DFT results

crystal  symmetry  theory  result
Ba2Mg3Bi4  P4mm  a learned potential, which relaxed it where DFT didn't  volume from machine-learning force field relaxation without DFT refinement 32.22 A^3/atom; MLFF formation energy at the MLFF-optimized geometry -0.679 eV/atom; MLIP E_hull (MLIP-relaxed structure) 101 meV per atom
Heusler CuAuZn2  -  r²SCAN  density ρ 11.49 g/cm³; energy relative to competing phases 15 meV per atom; atomization energy per atom 2.72 eV/atom; Fermi-level density of states 0.23 per eV per atom